compound & symmetry & case & theory & remark & result \\
\hline
Si-I & - & sulfur-nickel pair (S_Si–Ni_i), charge +2, C1 symmetry, atom: the defect's S, with 1 Ni and 4 Si as neighbours & r2SCAN meta-GGA & - & largest principal self-force constant with all other atoms frozen 12.4 eV/Å²; second-largest eigenvalue of the single-atom Hessian (all other atoms frozen) 8.56 eV/Å²; smallest eigenvalue of the on-site force-constant matrix with all other atoms held fixed 1.53 eV/Å² \\
cubic InP & F-43m & oxygen-phosphorus pair (O_P–P_In), charge +1, C3v symmetry, atom: the defect's O, with 3 In as neighbours & r2SCAN meta-GGA & further local modes may be missing & largest principal self-force constant with all other atoms frozen 10.4 eV/Å²; second-largest eigenvalue of the single-atom Hessian (all other atoms frozen) 10.4 eV/Å²; smallest eigenvalue of the on-site force-constant matrix with all other atoms held fixed 2.71 eV/Å² \\
ferroelectric orthorhombic HfO2 & - & nitrogen-tantalum pair (N_O–Ta_Hf), charge +1, at a 3-fold site of O, C1 symmetry, atom: the defect's N, with 1 Ta, 2 Hf and 4 O as neighbours & r2SCAN meta-GGA & - & largest principal self-force constant with all other atoms frozen 24.1 eV/Å²; second-largest eigenvalue of the single-atom Hessian (all other atoms frozen) 10.4 eV/Å²; smallest eigenvalue of the on-site force-constant matrix with all other atoms held fixed 6.82 eV/Å² \\
θ-Al2O3 & - & vacancy-hydrogen pair (Va_Al–H_i), charge -2, Cs symmetry, atom: the defect's H, with 1 O as neighbours & r2SCAN meta-GGA & - & largest principal self-force constant with all other atoms frozen 47.4 eV/Å²; second-largest eigenvalue of the single-atom Hessian (all other atoms frozen) 2.92 eV/Å²; smallest eigenvalue of the on-site force-constant matrix with all other atoms held fixed 1.28 eV/Å²; EZP(H) − EZP(D) in the harmonic approximation 89 meV \\
cubic BN & - & carbon-vacancy pair (C_N–Va_B), charge 0, C3v symmetry, atom: the defect's C, with 3 B as neighbours & r2SCAN meta-GGA & - & largest principal self-force constant with all other atoms frozen 42.4 eV/Å²; second-largest eigenvalue of the single-atom Hessian (all other atoms frozen) 41.9 eV/Å²; smallest eigenvalue of the on-site force-constant matrix with all other atoms held fixed 14.9 eV/Å² \\
cubic Y2O3 & Ia-3 & calcium-nitrogen pair (Ca_Y–N_O), charge +3, C1 symmetry, atom: the defect's N, with 2 O, 1 Ca and 3 Y as neighbours & r2SCAN meta-GGA & - & largest principal self-force constant with all other atoms frozen 38.7 eV/Å²; second-largest eigenvalue of the single-atom Hessian (all other atoms frozen) 25.8 eV/Å²; smallest eigenvalue of the on-site force-constant matrix with all other atoms held fixed 2.16 eV/Å² \\
4H-SiC & P63mc & F on C's site next to a vacancy of C, 4H polytype, charge +2, C1 symmetry, atom: the defect's F, with 2 Si as neighbours & r2SCAN meta-GGA & - & largest principal self-force constant with all other atoms frozen 6.70 eV/Å²; second-largest eigenvalue of the single-atom Hessian (all other atoms frozen) 5.17 eV/Å²; smallest eigenvalue of the on-site force-constant matrix with all other atoms held fixed 4.15 eV/Å² \\
bixbyite In2O3 & Ia-3 & N on O's site, charge +3, C1 symmetry, atom: the defect's N, with 1 O and 1 In as neighbours & r2SCAN meta-GGA & - & largest principal self-force constant with all other atoms frozen 50.8 eV/Å²; second-largest eigenvalue of the single-atom Hessian (all other atoms frozen) 5.84 eV/Å²; smallest eigenvalue of the on-site force-constant matrix with all other atoms held fixed 2.51 eV/Å² \\
C & Fd-3m & N on C's site next to Sn on C's site, charge -1, Cs symmetry, atom: the defect's N, with 2 C and 1 Sn as neighbours & r2SCAN meta-GGA & - & largest principal self-force constant with all other atoms frozen 83.2 eV/Å²; second-largest eigenvalue of the single-atom Hessian (all other atoms frozen) 57.5 eV/Å²; smallest eigenvalue of the on-site force-constant matrix with all other atoms held fixed 16.8 eV/Å² \\